Simulation summary

monoclinic SrCaBr$_{4}$ [#10] / r2SCAN+rVV10 / minimum Ca–Br interatomic distance 2.90 angstrom / minimum Sr–Br interatomic distance 3.03 angstrom
AgCu3O2 [R-3m], Cu vacancy, in the growth that favours it most / r2SCAN with HSE06 band edges / formation energy E$_{f}$ of the defect with charge 0 for a Fermi level at the top of the valence band 1.81 eV / formation energy E$_{f}$ of the defect with charge -1 for a Fermi level at the top of the valence band 1.93 eV
orthorhombic bismuth orthotantalate / DFT (r2SCAN) / ΔH$_{f}$ -2.4 eV atom⁻¹
orthorhombic Bi$_{2}$TiO$_{5}$(101) surface [#62], O termination above Ti and 2 O / DFT (r2SCAN) / position of filled surface states above the valence band edge 0.61 eV / mean of the two principal surface stresses (tension positive) 1.8 N/m
hexagonal Nb$_{3}$S$_{4}$(21$\bar{3}$0) surface [#176], S termination above Nb, S, half a layer of S, S, Nb and Nb / DFT (r2SCAN) / WF 5.1 eV
monoclinic Ca$_{2}$ICl$_{3}$ [#12] / r2SCAN+rVV10 / energy cost of exfoliation per unit area (ΔE$_{exf}$) 8.1 meV/Å² / exfoliation energy 41 meV per atom / monolayer IP 7.02 eV / monolayer electron affinity 2.33 eV
wurtzite aluminium nitride, C$_\text{N}$–Li$_\text{Al}$ complex / hybrid DFT (HSE06) (remark: C_N–Li_Al(+3) can rearrange into a lower defect; C_N–Li_Al can rearrange into a lower defect) / binding energy for (C$_\text{N}$–Li$_\text{Al}$)$^{•••}$ formed from C$_\text{N}^{•}$ + Li$_\text{Al}^{•}$ + h⁺ (> 0 is attractive) 5.45 eV
rhombohedral CsTmS$_{2}$ [#166], v$_\text{Cs}$, in the growth limit that most favours this defect / r2SCAN+rVV10 with HSE06 band edges (remark: further charges may be stable) / formation energy E$_{f}$ of the defect with charge 0 for a Fermi level at the top of the valence band 1.05 eV / formation energy E$_{f}$ of the defect with charge -1 for a Fermi level at the top of the valence band 1.41 eV
anatase titanium(IV) oxide, H$_\text{i}$–H$_\text{i}$ complex / hybrid DFT (HSE06) / binding energy for Fermi level at the host's own trapped hole's level (> 0 is attractive) 0.00 eV / binding energy for E$_{F}$ = E$_{v}$ + E$_{g}$/2 (> 0 is attractive) 0.00 eV / binding energy for n-type limit, E$_{F}$ = E$_{c}$ (> 0 is attractive) 0.00 eV / binding energy for neutral defects (> 0 is attractive) 0.00 eV
walstromite (BaCa$_{2}$Si$_{3}$O$_{9}$), La$_\text{Ca}$, 2i site at (0.27, 0.22, 0.49), under the growth conditions most favorable for the defect / r2SCAN with HSE06 band edges (remark: further charges may be stable) / formation energy for E$_{F}$ in the middle of the band gap -0.76 eV
triclinic MgGe$_{2}$O$_{5}$(001) surface [#2], half a layer of Ge termination above O / DFT (r2SCAN) / position of filled surface states above the valence band edge 0.51 eV / lowest empty surface level below the bottom of the conduction band 0.12 eV / mean of the two principal surface stresses (tension positive) -1.8 N/m
orthorhombic CaF$_{2}$ (calcium difluoride) [#62], Li$_\text{i}$ / r2SCAN with HSE06 band edges (remark: further charges may be stable) / no. of unpaired electrons for defect charge +1 0.00 / no. of unpaired electrons for defect charge 0 1
smithsonite (zinc(II) carbonate) [#167], F$_\text{O}$ / r2SCAN with HSE06 band edges / no. of unpaired electrons for defect charge +1 0.00 / no. of unpaired electrons for defect charge 0 1 / no. of unpaired electrons for defect charge -1 0.00
hexagonal ZrNiGa(10$\bar{1}$0) surface [#189], half a layer of ZrNiGa termination above Ga / DFT (r2SCAN) / average surface formation energy 2.20 J/m² / directionally averaged mean tensile surface stress f 1.4 N/m
Cu$_{2}$Zn$_{0.25}$Fe$_{0.75}$GeS$_{4}$ [#121], statistically disordered mixed crystal / DFT (r2SCAN) / average volume per atom 18 A^3/atom
monoclinic CuNb$_{13}$O$_{33}$ [#12], neutral v$_\text{O}$, 4i site at (0.03, 0, 0.62), O-rich conditions / DFT (r2SCAN) / formation enthalpy 3.5 eV